DFT results

crystal; space group; system; method; remark; result
RuAl; Pm-3m; cleavage on the (100) plane, cut between atomic planes 1.49 Å apart, with Ru outermost on one side and Al on the other, reconstructed in a cell of 4.22 × 4.22 Å; PBEsol on rescaled r2SCAN geometries; "not checked against measurements; may be of another magnetic state"; work of cleavage into two relaxed surfaces with the energetically most favourable structure found at the r2SCAN level 5.88 J/m^2
cobalt (Co); P6₃/mmc, hexagonal; (0001) cleavage through a layer of substitutional Sc on Co sites, 1 Sc per 4 primitive in-plane unit cells (planar density 4.78 × 10¹⁴ cm⁻²), electrically neutral cell, fracture plane between layers initially 1.98 Å apart; r2SCAN+rVV10 on rescaled PBEsol geometries; not checked against measurements; relaxed work of separation W_sep (both surfaces combined) 4.00 J/m^2
ruthenium monosilicide (RuSi); Pm3̄m, cubic; cleavage along the (100) plane, cleaved between atomic layers 1.46 Å apart, one surface Ru-terminated and the other Si-terminated; r²SCAN; "not checked against measurements; r2SCAN probably overstates the clean faces' magnetism"; "Griffith work of fracture after relaxation in a 1×1 in-plane cell (both fracture surfaces together) 6.12 J/m^2; unrelaxed work of separation (both surfaces combined) 6.67 J/m^2; ideal cleavage strength (rigid separation) 42.6 GPa; critical opening δc at peak cohesive stress 0.49 Å; rigid separation energy per cut bond 0.59 eV"
aluminum (Al); Fm3̄m, cubic; (111) cleavage through a layer of substitutional Ag on Al sites, 1 Ag per 4 primitive in-plane unit cells (planar density 3.63 × 10¹⁴ cm⁻²), electrically neutral cell, fracture plane between layers initially 2.30 Å apart; r²SCAN; not checked against measurements; relaxed work of separation W_sep (both surfaces combined) 1.706 J/m^2